Simulation summary

Task: estimate the HSE06 result for the (110) surface of Ta3NbMn2 (space group P4/mmm) (8.7 Å film).
Answer: density of states within about 0.2 eV of the Fermi level 0.699 states/eV per atom

Q: What does r²SCAN give for a neutral As vacancy (site 2 of 4) in Ga7P3As4 (space group R3m) (42-atom cell)?
A: The mean outward shift of the defect site's first shell of neighbours is -0.280 Å and the largest shift of a host atom is 0.619 Å.

Q: What does PBEsol give for InP (110) (slab thickness = 6.2 Å)?
A: The electron affinity is 4.7 eV.
In the lab, it shows an electron affinity of 4.38 eV (single crystal, (110) face, photoelectric threshold minus gap).

Task: estimate the rVV10 result for an atomically thin sheet of RhSbS<sub>3</sub> (space group P2<sub>1</sub>/m) (1-layer-thick film).
Answer: cleavage energy 0.4 J/m²

Task: estimate the PBEsol+SOC result for TaMn<sub>2</sub>Si (space group Fm-3m).
Answer: net magnetic moment 0.2 μB per atom

Q: What does HSE06 give for KAlS<sub>2</sub> (001) (space group C2/c) (slab thickness = 10.1 Å)?
A: The electron affinity is 2.1 eV.

Task: estimate the SevenNet-l3i5 (machine-learned potential) result for Be2SeTe (space group I-42d).
Answer: formation energy -0.6 eV per atom

Q: What does PBEsol+DMFT give for Ir<sub>8</sub>Co (space group I4/mmm)?
A: The computed band gap is 0.0 eV.

Task: estimate the HISS result for the (11-20) surface of Sn2GeSe3 (space group P3m1) (4.1 Å film).
Answer: ionization potential 5.4 eV

Task: estimate the PBEsol result for RhCo<sub>2</sub>Ni (space group P3m1).
Answer: volume 11 Å³ per atom

Q: What does r²SCAN+D4 give for the (001) surface of Mg2Si (space group Pnma) (12.0 Å film)?
A: The density of states within about 0.2 eV of the Fermi level is 0.156 states/eV per atom.

Task: estimate the r²SCAN result for a neutral At vacancy (site 3 of 4) in CdAt3 (space group C2) (32-atom cell).
Answer: computed widest gap near the Fermi level 0.776 eV and computed gap between filled and empty levels 0.624 eV

Q: What does r²SCAN+rVV10 give for a Ge atom occupying a Ga lattice site (site 4 of 7) in Ga<sub>7</sub>AlSe<sub>5</sub>S<sub>3</sub> (space group P3m1) (1/21 substitution)?
A: The substitution energy is 2.1 eV.

Q: What does r²SCAN give for a neutral Sr vacancy defect in SrTaNO<sub>2</sub> (space group P4mm) (30-atom simulation cell, with respect to the elemental phases) (remark: doubtful: it includes the strain energy of another functional's geometry)?
A: The formation energy is 7.6 eV.

Q: What does PBEsol give for CoGe<sub>2</sub> (101) (space group I4/mcm) (slab thickness = 5.6 Å)?
A: The work function is 4.6 eV.

Task: estimate the r²SCAN result for SnCoGe (110) (space group F-43m) (slab thickness = 18.7 Å).
Answer: mean distance to the nearest neighbour 2.516 Å, distance between the film's outermost nuclei 17.02 Å and shortest distance between two atoms 2.398 Å